Simulation summary

r2SCAN+rVV10//rev-vdW-DF2 gives Al(CH3CH(CH2)CH3)2Cp adsorbed on Al-terminated NiAl(100) (remark: the same calculation in rev-vdW-DF2 missed its lab check; a bond is so stretched that an adsorbate may be little more than its pieces; an adsorbate's ring lies on the surface, and has nearly left its metal) a formation energy relative to gas-phase Al(CH₃CH(CH₂)CH₃)2Cp of -3.04 eV and a reaction energy of formation from solid aluminum, gaseous CH₄ and gaseous H₂ of 9.23 eV.
RPBE predicts that Co in P63/mmc (in hydrostatic tension) (remark: not checked against measurements; in PBEsol an instability sets in before the peak) has a theoretical isotropic tensile strength σth (first peak in true stress) of 29.5 GPa and a mean linear engineering strain at peak stress of 14 %.
rev-vdW-DF2//r2SCAN+rVV10 gives the removal of one surface atom as GeCl4(g) on Ge(111), with one H on each top Ge atom, after adsorbing 3.2 HCl per nm² (1.25 nm² cell) (remark: not checked against measurements; a rebuilt layer, which a real surface needn't reach; an upper bound) a lowest removal energy found among the sites, with any ligands supplied by the surface of 2.79 eV.
r2SCAN+rVV10 gives the band of the bend of SiH bonded to Ge and two Si (2 modes per cell) at the reacting site after the step BH3(g) → BH2* + H* (at two bonded surface atoms (bare Ge and bare Ge)) on otherwise hydrogen-covered silicon (110) face (1.3 nm² cell) (remark: not checked against measurements; the product may have lower forms) an IR intensity per cell from the dynamic dipole normal to the surface of 1.3 km/mol.
transition-state theory on RPBE//r2SCAN+rVV10 gives the reaction O-GaCl2* + H2O → O-GaCl(OH)* + HCl (co-reactant's ligand exchange; following O-H* + GaCl3 → O-GaCl2* + HCl; the grafted Ga is bonded to one O and one OH of the surface) on hydroxylated bixbyite In2O3(111), with 3.4 bridging OH per nm² (1.78 nm² cell) (remark: r2SCAN+rVV10 missed its lab check on barriers; a lower path may exist; the barrier may be largely the molecule's release from another site; the products lie above the transition state) a log10 of the reaction rate per free site in s⁻¹ from the gas at 1 Torr and 200 °C of -2.3, a log10 of the reaction rate per free site in s⁻¹ from the gas at 1 Torr and 300 °C of -1.3, a log10 of the reaction rate per free site in s⁻¹ from the gas at 1 Torr and 400 °C of -0.6, a log10[k(100 °C)/s⁻¹], starting from the adsorbed state of 2.1, a log10[k(200 °C)/s⁻¹], starting from the adsorbed state of 4.7 and a log10[k(300 °C)/s⁻¹], starting from the adsorbed state of 6.3.
DD-PBE0 on HSE06 geometries predicts that a titanium–magnesium defect pair (TiAl–MgAl) in wurtzite AlN (charge +1, spin 1/2, about Cs symmetry, nucleus: Ti with 4 N at 1.88 to 1.93 Å, part of the defect, 4.99 Å from the atom with the most spin) (remark: transition-metal guests' couplings missed their lab check) has a ⁴⁷Ti isotropic hyperfine coupling constant of -0.76 MHz and a ⁴⁷Ti anisotropic hyperfine coupling b (A∥ = a + 2b) of -0.12 MHz.
DD-PBE0 on HSE06 geometries predicts that Zn on Zr's site in monoclinic ZrO2 in P21/c (charge -1, spin 1/2, about C1 symmetry, nucleus: Zr with 7 O at 2.08 to 2.20 Å, 2.08 Å from the atom with the most spin) (remark: this charge is never the stable one) has a CQ(⁹¹Zr) of -36.5 MHz and a Voronoi spin population of the atom of -0.018 electrons.
harmonic transition-state theory on r2SCAN+rVV10//rev-vdW-DF2 gives the reaction AlH(CH3)2* → AlH(CH3)* + CH3* on Al/Ir-terminated IrAl(110) precovered with 7.8 Cl per nm² (1.02 nm² cell) (remark: the same calculation in rev-vdW-DF2 missed its lab check on clean surfaces' barriers; the layer rearranges into a higher form than its reference, and a lower one may exist; the saddle has no imaginary mode on a rigid slab; the surface itself rearranges; the barrier may be too low, as DFT didn't follow the whole path) a log10 of the reverse rate constant in s⁻¹ at 300 °C, per site at unit coverages of 4.4.